DFT results

Q: What does PBEsol give for Au3Cd in Pm-3m (remark: without LO-TO splitting)?
A: The maximum zone-center phonon frequency (no LO-TO splitting) is 148 cm^-1.

Q: What does r²SCAN+rVV10 give for In2AlN3 in P-3m1 (at a pressure of 8 GPa) (remark: doubtful)?
A: The harmonic average of the effective mass of holes over crystal directions is 0.677 mₑ.